formula	case	functional	remark	defect segregation energy with respect to bulk MoSi2 (negative = bound) [eV]
diffusion of the pair of substitutional S and a vacancy on Si sites along the coincidence interface of tetragonal MoSi2(110) with N-terminated TiN(111)	matched at 4:9 surface cells, rotated by 0.1°, TiN strained by 0.9% and 0.6%	DFT-r2SCAN	this method missed its lab check; an idealized interface	-1.46